DFT results

| Crystal | Symmetry | Case | Functional | Result |
|---|---|---|---|---|
| Ga4 La3 Pt4 | Immm, #71 | (001) face, outermost layer a half-occupied layer of LaPt2, subsurface La | r2SCAN | outer atoms move out from slab middle (La) -0.23 Å; outer atoms move out from slab middle (Pt) -0.28 Å |
| C6H18N2O6S2Zn | C2/c, #15 | (110) face, outermost layer H, subsurface C, O (out of HO), H (out of HO), Zn and S | r2SCAN+rVV10 | outer atoms move out from slab middle (H) -0.07 Å |
| Gd1 In2 Ni1 | Cmcm, #63 | (100) face, outermost layer Gd1 In2 Ni1, subsurface Gd1 In2 Ni1 | r2SCAN | outer atoms move out from slab middle (Gd) -0.11 Å; outer atoms move out from slab middle (Ni) -0.17 Å; outer atoms move out from slab middle (In) 0.13 Å |
| N2 Ti1 Zr1 | R-3m, #166 | (10-11) face, outermost layer a half-occupied layer of Ti, subsurface N | r2SCAN | outer atoms move out from slab middle (Ti) -0.34 Å |
| Cu1 O10 P2 Ti2 | P21/c, #14 | (10-2) face, outermost layer O, subsurface Ti | r2SCAN | outer atoms move out from slab middle (O) -0.02 Å |
| Rb2UO4 | I4/mmm | (001) surface, ending in Rb over O | r2SCAN | outer atoms move out from slab middle (Rb) -0.03 Å |
| Ni1 P1 V1 | Pnma, #62 | (001) face, outermost layer V, subsurface P | r2SCAN | outer atoms move out from slab middle (V) -0.16 Å |
| K2 Pd1 Se2 | Immm, #71 | (010) face, outermost layer Se, subsurface K2Pd | r2SCAN+rVV10 | outer atoms move out from slab middle (Se) -0.13 Å |
| Ge4 Nb3 Sc2 | Pnma, #62 | (001) face, outermost layer Nb, subsurface 2 Ge | r2SCAN | outer atoms move out from slab middle (Nb) -0.20 Å |
| C3 Ti5 V1 | C2/m, #12 | (110) face, outermost layer Ti, subsurface Ti and 2 C | r2SCAN | outer atoms move out from slab middle (Ti) -0.19 Å |
| SrGaSn | P63/mmc | (0001) surface, ending in half a plane of Sr over Sn | r2SCAN | outer atoms move out from slab middle (Sr) -0.37 Å |
| Ca3V2O8 | C2/m | (001) surface, ending in Ca over 3 O | r2SCAN | outer atoms move out from slab middle (Ca) -0.29 Å |
| YZnGa | P63/mmc | (10-10) surface, ending in ZnGa over 2 Y | r2SCAN | outer atoms move out from slab middle (Zn) 0.10 Å; outer atoms move out from slab middle (Ga) 0.06 Å |
| chromium diphosphide | C2/m, #12 | (001) face, outermost layer P, subsurface Cr | r2SCAN | outer atoms move out from slab middle (P) -0.44 Å |
| Cr2 Ni1 Se4 | C2/m, #12 | (100) face, outermost layer a half-occupied layer of Ni, subsurface Se | r2SCAN | outer atoms move out from slab middle (Ni) -0.53 Å |
| Au4 Sc1 | I4/m, #87 | (121) face, outermost layer Au4 Sc1, subsurface Au4 Sc1 | r2SCAN | outer atoms move out from slab middle (Au) 0.07 Å; outer atoms move out from slab middle (Sc) -0.07 Å |